Ba<sub>2</sub>MgIn (Cmcm)
functional: r²SCAN
heat of formation: -0.38 eV atom⁻¹